First-principles data

Q: What does r2SCAN+rVV10 give for a-In–Ga–Ge–O (17.1 at.% In, 10.6 at.% Ga, 10.2 at.% Ge and 62 at.% O) (remark: a learned potential made the glass; this method failed its lab check; its conductivities tend to be low)?
A: The Allen-Feldman thermal conductivity at 100 K is 0.419 W/mK, the Allen-Feldman thermal conductivity at 150 K is 0.547 W/mK, the Allen-Feldman thermal conductivity at 200 K is 0.633 W/mK, the Allen-Feldman thermal conductivity at 250 K is 0.693 W/mK, the Allen-Feldman thermal conductivity at 400 K is 0.786 W/mK and the Allen-Feldman thermal conductivity at 500 K is 0.815 W/mK.

Q: What does r2SCAN+rVV10 give for a-SiSe (atomic ratio Si:Se = 9:91) (remark: a learned potential made the glass; this method failed its lab check; its conductivities tend to be low)?
A: The Allen-Feldman thermal conductivity at 600 K is 0.135 W/mK.

Task: estimate the r2SCAN+rVV10 result for a-InGeTe (atomic ratio In:Ge:Te = 18:30:52) (remark: a learned potential made the glass; this method failed its lab check; its conductivities tend to be low).
Answer: Allen-Feldman thermal conductivity at 600 K 0.159 W/mK

Task: estimate the r2SCAN+rVV10 result for a-In–Mg–O (34 at.% In, 7.5 at.% Mg and 58.5 at.% O) (remark: a learned potential made the glass; this method failed its lab check; its conductivities tend to be low).
Answer: Allen-Feldman thermal conductivity at 100 K 0.436 W/mK, Allen-Feldman thermal conductivity at 150 K 0.577 W/mK, Allen-Feldman thermal conductivity at 200 K 0.677 W/mK, Allen-Feldman thermal conductivity at 250 K 0.745 W/mK, Allen-Feldman thermal conductivity at 400 K 0.847 W/mK and Allen-Feldman thermal conductivity at 500 K 0.877 W/mK

Q: What does r2SCAN+rVV10 give for a-Si–Ca–O–N (23.8 at.% Si, 18.7 at.% Ca, 39.6 at.% O and 17.8 at.% N) (remark: a learned potential made the glass; this method failed its lab check; its conductivities tend to be low)?
A: The Allen-Feldman thermal conductivity at 100 K is 0.468 W/mK, the Allen-Feldman thermal conductivity at 150 K is 0.648 W/mK, the Allen-Feldman thermal conductivity at 200 K is 0.767 W/mK, the Allen-Feldman thermal conductivity at 250 K is 0.849 W/mK, the Allen-Feldman thermal conductivity at 400 K is 0.986 W/mK and the Allen-Feldman thermal conductivity at 500 K is 1.03 W/mK.

Task: estimate the r2SCAN+rVV10 result for a-Zr–Ta–Al–Hf–O (10.6 at.% Zr, 9 at.% Ta, 8.7 at.% Al, 5 at.% Hf and 66.7 at.% O) (remark: a learned potential made the glass; this method failed its lab check; its conductivities tend to be low).
Answer: Allen-Feldman thermal conductivity at 100 K 0.404 W/mK, Allen-Feldman thermal conductivity at 150 K 0.576 W/mK, Allen-Feldman thermal conductivity at 200 K 0.707 W/mK, Allen-Feldman thermal conductivity at 250 K 0.804 W/mK, Allen-Feldman thermal conductivity at 400 K 0.966 W/mK and Allen-Feldman thermal conductivity at 500 K 1.02 W/mK

Task: estimate the r2SCAN+rVV10 result for a-SiC0.493 (ρ = 2.352 g/cm³) (remark: a learned potential made the glass; this method failed its lab check; its conductivities tend to be low).
Answer: Allen-Feldman thermal conductivity at 100 K 0.376 W/mK, Allen-Feldman thermal conductivity at 150 K 0.545 W/mK, Allen-Feldman thermal conductivity at 200 K 0.652 W/mK, Allen-Feldman thermal conductivity at 250 K 0.720 W/mK, Allen-Feldman thermal conductivity at 400 K 0.815 W/mK and Allen-Feldman thermal conductivity at 500 K 0.842 W/mK

Q: What does r2SCAN+rVV10 give for a-Hf–Ti–Zn–O (22.8 at.% Hf, 9.2 at.% Ti, 2 at.% Zn and 66 at.% O) (remark: a learned potential made the glass; this method failed its lab check; its conductivities tend to be low)?
A: The Allen-Feldman thermal conductivity at 600 K is 1.01 W/mK.

Q: What does r2SCAN+rVV10 give for a-La–Si–O (21.8 at.% La, 15.2 at.% Si and 63 at.% O) (remark: a learned potential made the glass; this method failed its lab check; its conductivities tend to be low)?
A: The Allen-Feldman thermal conductivity at 600 K is 0.720 W/mK.

Task: estimate the r2SCAN+rVV10 result for a-GeSbTeSe (atomic ratio Ge:Sb:Te:Se = 13:9:71:7) (remark: a learned potential made the glass; this method failed its lab check; its conductivities tend to be low).
Answer: Allen-Feldman thermal conductivity at 600 K 0.132 W/mK

Q: What does r2SCAN+rVV10 give for amorphous In39Ga35Zn26 oxide (remark: a learned potential made the glass; this method failed its lab check; its conductivities tend to be low)?
A: The Allen-Feldman thermal conductivity at 100 K is 0.444 W/mK, the Allen-Feldman thermal conductivity at 150 K is 0.581 W/mK, the Allen-Feldman thermal conductivity at 200 K is 0.674 W/mK, the Allen-Feldman thermal conductivity at 250 K is 0.738 W/mK, the Allen-Feldman thermal conductivity at 400 K is 0.836 W/mK and the Allen-Feldman thermal conductivity at 500 K is 0.866 W/mK.

Q: What does r2SCAN+rVV10 give for a-InSeS (atomic ratio In:Se:S = 8:61:31) (remark: a learned potential made the glass; this method failed its lab check; its conductivities tend to be low)?
A: The Allen-Feldman thermal conductivity at 600 K is 0.132 W/mK.

Q: What does r2SCAN+rVV10 give for a-Ta–Ba–Si–O (19.2 at.% Ta, 7.5 at.% Ba, 5.9 at.% Si and 67.4 at.% O) (remark: a learned potential made the glass; this method failed its lab check; its conductivities tend to be low)?
A: The Allen-Feldman thermal conductivity at 600 K is 0.651 W/mK.

Task: estimate the r2SCAN+rVV10 result for a-Sn–Ge–W–O (16.2 at.% Sn, 8.8 at.% Ge, 6.2 at.% W and 68.8 at.% O) (remark: a learned potential made the glass; this method failed its lab check; its conductivities tend to be low).
Answer: Allen-Feldman thermal conductivity at 600 K 0.690 W/mK

Task: estimate the r2SCAN+rVV10 result for a-GeAsTeSe (atomic ratio Ge:As:Te:Se = 24:31:8:37) (remark: a learned potential made the glass; this method failed its lab check; its conductivities tend to be low).
Answer: Allen-Feldman thermal conductivity at 100 K 0.134 W/mK, Allen-Feldman thermal conductivity at 150 K 0.143 W/mK, Allen-Feldman thermal conductivity at 200 K 0.147 W/mK, Allen-Feldman thermal conductivity at 250 K 0.148 W/mK, Allen-Feldman thermal conductivity at 400 K 0.151 W/mK and Allen-Feldman thermal conductivity at 500 K 0.151 W/mK

Task: estimate the r2SCAN+rVV10 result for amorphous Si72Zr23P5 oxide (remark: a learned potential made the glass; this method failed its lab check; its conductivities tend to be low).
Answer: Allen-Feldman thermal conductivity at 600 K 0.903 W/mK